First-principles data

[hybrid DFT (HSE06)] an O vacancy near the interface of SiO2 on the polar faces of Al0.25Ga0.75N, 4.7 Å into the amorphous SiO2 from interface 2, the N face, (000-1), of Al0.25Ga0.75N against SiO2, at a site bonded to 2 Si (remark: one site in one model): net spin polarization N↑ − N↓ in charge state 0 = 0.00 μB, nearest Si–Si spacing across the vacancy for q = 0 = 2.42 Å
[hybrid DFT (HSE06)] interfacial N dangling bond backed by two Si and one Ga, with H added, in Si3N4 on the polar faces of GaN, a-Si3N4/GaN(0001) Ga-face, interface 1, 1.3 Å into the a-Si3N4 (remark: one site in one model): net spin polarization N↑ − N↓ in charge state 0 = 0.00 μB